DFT results

GAM predicts that the Te_S defect (site 1 of 3) in silver thioarsenate (Ag₃AsS₄) [Pmn2₁, No. 31] (1 in every 16 substituted) has a computed highest occupied to lowest unoccupied eigenvalue gap of 0.665 eV.
HISS predicts that BaTaRhO₆ [P312, No. 149] has a computed highest occupied to lowest unoccupied eigenvalue gap of 1.846 eV and a maximum local spin moment of 1.193 μB.
rVV10 predicts that the Sᵢ⁰ defect in 2H-chromium disulfide [P6₃/mmc, No. 194] (24-atom host supercell) has a computed highest occupied to lowest unoccupied eigenvalue gap of 0.000 eV.
DFT (PBEsol) gives the P_Te defect (site 4 of 4) in HgZn₇S₄Te₄ [P3m1, No. 156] (1 in every 12 substituted) a computed highest occupied to lowest unoccupied eigenvalue gap of 0.000 eV.
DFT-LDA predicts that the V_Cu⁰ defect in KCuTe [P6₃/mmc, No. 194] (24-atom host supercell) has a computed highest occupied to lowest unoccupied eigenvalue gap of 0.000 eV.
DFT (PBEsol) gives a neutral Pd interstitial in HfPdSi [Pnma] (24-atom cell) a computed highest occupied to lowest unoccupied eigenvalue gap of 0.000 eV.
HSE06 hybrid DFT gives Pb substituting for Cu in CuCrO2 [Cmcm] (1 in 8) a computed highest occupied to lowest unoccupied eigenvalue gap of 0.000 eV.
r²SCAN+rVV10 predicts that the Ga_Cd defect (site 1 of 8) in Cd₄S₃Se [R3m, No. 160] (1 in every 24 substituted) has a computed highest occupied to lowest unoccupied eigenvalue gap of 0.000 eV.
r²SCANh predicts that As substituting for Se (site 4 of 4) in Mg3Pb4S3Se4 [Cm] (1 in 12) has a computed highest occupied to lowest unoccupied eigenvalue gap of 0.000 eV.
HSE06 hybrid DFT gives the Fe_Ga defect in wurtzite gallium phosphide [P6₃mc, No. 186] (1 in every 18 substituted) a computed highest occupied to lowest unoccupied eigenvalue gap of 1.041 eV, a net spin magnetization integrated over the cell of 4.999 μB and a maximum local spin moment of 3.747 μB.
optB88-vdW predicts that the Br_Se defect (next to 3 Cd and 1 Hg) in Cd₂Hg₂SSe₃ [R3m, No. 160] (1 in every 12 substituted) has a computed highest occupied to lowest unoccupied eigenvalue gap of 0.000 eV.
r2SCAN meta-GGA predicts that the Au_Si defect in hexagonal tungsten disilicide (1 in every 18 substituted) has a computed highest occupied to lowest unoccupied eigenvalue gap of 0.000 eV.
rVV10 gives Fe substituting for Sb (site 2 of 2) in GeSb2Te4 [R3m] (1 in 8) (remark: doubtful: the moment doesn't fit the electron count, so bands are partly filled on this k-mesh) a computed highest occupied to lowest unoccupied eigenvalue gap of 0.000 eV.
HSE06 hybrid DFT gives the V_Ge⁰ defect (site 3 of 3) in SnGe₃Si₆ [Imm2, No. 44] (30-atom host supercell) (remark: doubtful: a label or description may not fit the structure that was computed) a computed highest occupied to lowest unoccupied eigenvalue gap of 0.000 eV.
DD-r²SCANH predicts that the Mo_Ta defect in B-tantalum pentoxide (doped with 25% molybdenum) has a computed highest occupied to lowest unoccupied eigenvalue gap of 2.209 eV, a net spin magnetization integrated over the cell of 1 μB and a maximum local spin moment of 0.847 μB.
HSE06 hybrid DFT gives the Pb_In defect (site 2 of 2) in In₂Al₅As₅Sb₂ [Cm, No. 8] (1 in every 6 substituted) a computed highest occupied to lowest unoccupied eigenvalue gap of 0.000 eV.
DFT-LDA predicts that In₂GaN₃ [R3, No. 146] has a computed highest occupied to lowest unoccupied eigenvalue gap of 0.153 eV.
rVV10 predicts that the Br_S defect in BSF [P2₁/m, No. 11] (1 in every 16 substituted) has a computed highest occupied to lowest unoccupied eigenvalue gap of 0.000 eV.
optB88-vdW gives the Bi_Cd defect in cinnabar-type cadmium telluride (1 in every 12 substituted) a computed highest occupied to lowest unoccupied eigenvalue gap of 0.000 eV.
HSE06 hybrid DFT predicts that a neutral H interstitial in Si6Ge5Sn [P-4m2] (24-atom cell) has a computed highest occupied to lowest unoccupied eigenvalue gap of 0.000 eV.
DD-r²SCANH gives the V_La⁰ defect (site 1 of 3) in La₃LuO₆ [Pm, No. 6] (30-atom host supercell) a computed highest occupied to lowest unoccupied eigenvalue gap of 3.153 eV, a net spin magnetization integrated over the cell of 1 μB and a maximum local spin moment of 0.605 μB.
DFT (PBEsol) gives Sb substituting for Te (site 3 of 4) in MgCd5S2Te4 [P3m1] (1 in 12) (remark: doubtful: the moment doesn't fit the electron count, so bands are partly filled on this k-mesh) a computed highest occupied to lowest unoccupied eigenvalue gap of 0.000 eV.
PBEsol+D3 predicts that In₄GaAlAs₆ [Pm, No. 6] has a computed highest occupied to lowest unoccupied eigenvalue gap of 0.000 eV.
HSE06 hybrid DFT predicts that the Ge_Te defect in stannite Cu₂CdSiTe₄ [I4̄2m, No. 121] (doped with 25% germanium) has a computed highest occupied to lowest unoccupied eigenvalue gap of 0.000 eV.
DFT (PBEsol) predicts that the Se_Te⁰ defect (next to 3 Ge) in Sn₂Ge₃Se₂Te₃ [R3m, No. 160] (40-atom host supercell) has a computed highest occupied to lowest unoccupied eigenvalue gap of 0.139 eV and a computed maximum gap around the Fermi energy of 0.208 eV.
DFT (PBEsol) gives In2GaPSb2 [P3m1] a computed highest occupied to lowest unoccupied eigenvalue gap of 0.000 eV.
HSE06 hybrid DFT predicts that the V_Sc⁰ defect in ScAsS [P4/nmm, No. 129] (48-atom host supercell) has a computed highest occupied to lowest unoccupied eigenvalue gap of 0.000 eV.
HSE06 hybrid DFT predicts that Ni substituting for Ga in wolframite-type GaTaO4 [P2/c] (25% Ni) has a computed highest occupied to lowest unoccupied eigenvalue gap of 2.025 eV, a net spin magnetization integrated over the cell of 1 μB and a maximum local spin moment of 0.915 μB.
rVV10 gives the Pd_Mo defect in 2H-molybdenum disulfide [P6₃/mmc, No. 194] (1 in every 18 substituted) a computed highest occupied to lowest unoccupied eigenvalue gap of 0.050 eV.
DD-RSH-CAM gives the Re_Nb defect in tetragonal lanthanum niobate (1 in every 8 substituted) a computed highest occupied to lowest unoccupied eigenvalue gap of 4.074 eV, a net spin magnetization integrated over the cell of 2 μB and a maximum local spin moment of 1.035 μB.
DD-r²SCANH predicts that the V_S⁰ defect in Y₂SSeH₂ [P3̄m1, No. 164] (24-atom host supercell) has a computed highest occupied to lowest unoccupied eigenvalue gap of 1.570 eV.
HSE06 hybrid DFT gives the V_Pb⁰ defect (site 1 of 3) in Pb₃SnSSe₃ [Pmm2, No. 25] (32-atom host supercell) a computed highest occupied to lowest unoccupied eigenvalue gap of 0.000 eV.